Simulation summary

- TiScBr6 (R-3, rhombohedral): PET-OMat-S (machine-learned potential) formation energy per atom -1.53 eV per atom
- PbCdSTe (I-4m2): SevenNet-l3i5 (machine-learned potential) formation energy per atom -0.37 eV per atom
- MnCo2Ir2ZnGa2 (P4mm, tetragonal): rVV10 (remark: doubtful: it includes the strain energy of another functional's geometry) formation energy per atom -0.22 eV per atom
- Ge3SiC2 (Cm, monoclinic): DFT (PBEsol) formation energy per atom 0.42 eV per atom
- LiIn3P2Te2 (P-4m2, tetragonal): vdW-DF3-opt1 (remark: doubtful: it includes the strain energy of another functional's geometry) formation energy per atom -0.38 eV per atom
- Pd4Cu2InGa (I4/mmm): LAK formation energy per atom -0.39 eV per atom
- Y3Cr5O12 (Ia-3d, cubic): r2SCAN meta-GGA formation energy per atom -2.81 eV per atom
- BaSrRhGe (R3m, rhombohedral): optB88-vdW (remark: doubtful: it includes the strain energy of another functional's geometry) formation energy per atom -0.55 eV per atom
- Y4InGaN2 (P-6m2): HSE06 hybrid DFT formation energy per atom -1.14 eV per atom
- SrPb2Hf3O9 (Cmmm, orthorhombic): r2SCAN meta-GGA formation energy per atom -3.13 eV per atom
- La3Ru2Sn3 (C2/m, monoclinic): HSE06 hybrid DFT formation energy per atom -0.72 eV per atom
- Fe4Co3PtB4 (Amm2, orthorhombic): PET-OMat-S (machine-learned potential) formation energy per atom -0.23 eV per atom
- Fe5RhPt2 (P3m1, trigonal): DFT (PBEsol) formation energy per atom 0.10 eV per atom
- Mo2SnSe6 (Cm, monoclinic): rev-vdW-DF2 formation energy per atom -0.40 eV per atom
- Hf2NbSi2Ge (Cmmm, orthorhombic): r2SCAN+SOC formation energy per atom -0.40 eV per atom
- Ti3W2Rh (I4/mmm, tetragonal), 56% unlike-species pairs, I4/mmm ordering: OFR2 (remark: doubtful: it includes the strain energy of another functional's geometry) formation energy per atom -0.28 eV per atom
- NbAg2 (Immm, orthorhombic): revTPSS (remark: doubtful: it includes the strain energy of another functional's geometry) formation energy per atom 0.28 eV per atom
- RbBrF (I4/mmm, tetragonal): HSE06 hybrid DFT formation energy per atom -1.87 eV per atom
- Sr4Ni3AuIn4 (Pm, monoclinic): MACE-MPA-0 (machine-learned potential) formation energy per atom -0.35 eV per atom
- Hg4ZnSeTe4 (Cm): DFT (PBEsol) formation energy per atom -0.21 eV per atom
- In4GaP2As3 (Cm, monoclinic): r2SCAN meta-GGA formation energy per atom -0.38 eV per atom
- Sc3RhPd2Ga3 (P-62m, hexagonal): PET-OMAD-S (machine-learned potential) formation energy per atom -0.90 eV per atom
- C6H18N8O6Se2 (P-1): rVV10 formation energy per atom -0.51 eV per atom
- TiMnIrGe (F-43m, cubic): RPA@r2SCAN formation energy per atom -0.58 eV per atom
- ZrV3S5Te3 (P3m1, trigonal): SCAN+rVV10 (remark: doubtful: it includes the strain energy of another functional's geometry) formation energy per atom -0.89 eV per atom
- Mn2P2O7 (P21/c): r2SCAN meta-GGA formation energy per atom -2.40 eV per atom
- CO2 (C2/m, monoclinic): SevenNet-0 (machine-learned potential) formation energy per atom -0.84 eV per atom
- Cd4SeS3 (Cmmm, orthorhombic): r2SCAN meta-GGA formation energy per atom -0.69 eV per atom
- MgCd2Zn3Te6 (Cm, monoclinic): r2SCAN meta-GGA formation energy per atom -0.63 eV per atom
- MnSiAl2 (I4/mmm): MACE-MPA-0 (machine-learned potential) formation energy per atom -0.16 eV per atom
- Ru6Zn5Sn (Cmmm): DFT (PBEsol) formation energy per atom 0.12 eV per atom
- MnFe2Pb3 (Cmmm): DFT (PBEsol) formation energy per atom 0.33 eV per atom